Calculated properties

According to PET-MAD-S 1.6 (machine-learned potential), CsRbCaCl2Br2 in I4mm has a bulk modulus of 18 GPa.
According to GLLB-SC, ordered AlP₀.₅Sb₀.₅ in Pmc2₁, no. 26 (-0.5% biaxial strain in the (001) plane) has a calculated Eg^dir of 1.692 eV.
According to r2SCAN+rVV10, ordered Sn₀.₇₅Ge₀.₂₅O in I4mm, no. 107 has a calculated energy gap of 0.32 eV.
According to DFT (PBEsol), ordered Ga₀.₂₅Al₀.₇₅As₀.₇₅P₀.₂₅ in Pmm2, no. 25 has an average volume per atom of 22.2 Å³ per atom.